Compound, Symmetry, Case, Method, Remark, Result
Br7Mn2Rb3, No. 139, "neutral Mn vacancy (V_Mn), 24-atom supercell", DFT-HSE06, not the ground state, calculated largest eigenvalue gap in the neighborhood of the Fermi level 1.673 eV; calculated HOMO-LUMO energy gap ΔE_HL 0.000 eV; total magnetic moment per cell 13 μ_B; largest on-site spin moment 4.399 μ_B
Heusler ScCu2Ga, Fm-3m, "(110) surface, 8.6 Å film", DFT-HSE06, -, work function φ 3.89 eV
Au3In3Sn2, -, "film, in (110) orientation,, ~10 Å thick ({110} of the parent tetragonal lattice), outermost In replaced by Ag", OFR2, -, DOS within ~0.2 eV of E_F 0.329 states/eV per atom
Sc7Y3, No. 12, -, DFT-r2SCAN, -, average volume per atom 27.3 Å^3/atom
F2HTl, No. 140, "(100) surface, 11.7 Å thick", DFT-HSE06, -, ionization potential (IP) 7.77 eV
Se10Sn3Ta2, No. 2, -, GAM, -, DOS within ~0.4 eV of E_F 0.264 states/eV per atom
Nb6RuAu, Pm-3, "neutral Au-on-Ru antisite, 32-atom cell", HISS, -, DOS within ~0.4 eV of E_F 0.683 states/eV per atom
Fe4Ni8Y, No. 12, "neutral O interstitial (O_i), 26-atom supercell, referenced to the pure elements", r2SCAN+rVV10, doubtful: it includes the strain energy of another functional's geometry, defect formation energy -1.86 eV
Mg3IrAu2, P4/mmm, "(110) surface, 6.6 Å film", DFT-HSE06, -, calculated band gap E_g 0.00 eV
BaIS, No. 12, "(010) surface, 6.4 Å thick", DFT-HSE06, -, calculated lowest direct bandgap 3.232 eV
In2SbBi, I-42d, "(110) surface, 4.7 Å film", DFT (LDA), -, ionization potential (IP) 4.64 eV
AuPt2, No. 139, "(100) surface, 7.0 Å thick", DFT-PBEsol, -, DOS within ~0.2 eV of E_F 1.183 states/eV per atom
Ir3MgSb4Sr2, No. 115, "neutral Sr vacancy (V_Sr), 30-atom supercell, referenced to the pure elements", MACE-MPA-0 (machine-learned potential), -, defect formation energy 3.30 eV
BC3Co4Er4, No. 69, -, DFT-PBEsol, -, average volume per atom 14.6 Å^3/atom
CuMgSb, No. 36, "neutral Li interstitial (Li_i), 24-atom supercell, referenced to the pure elements", DFT-PBEsol, -, defect formation energy 0.22 eV
Co3GaSc2, No. 166, "Ti incorporated on the Sc sublattice (Ti_Sc), 1/8 substitution", DFT-PBEsol, -, a-axis lattice constant 4.953 Å; c-axis length 11.41 Å; ⟨d⟩ from the doped site to its 16 NNs 2.843 Å; volume change per atom -1.071 %